We ran r2SCAN on the (11-21) HfRe2 surface (space group P6_3/mmc) and found that its surface energy is 3.26 J/m2.
We ran r2SCAN on the (105) Th5AsSe4 surface (space group Immm) and found that its surface energy is 0.68 J/m2.
When the (001) YPd4Si2 surface (space group Pnma) is calculated with r2SCAN, the surface energy is 1.31 J/m2.
We ran r2SCAN on the (100) BaSnGeO5 surface (space group C2/c) and found that its surface energy is 0.48 J/m2.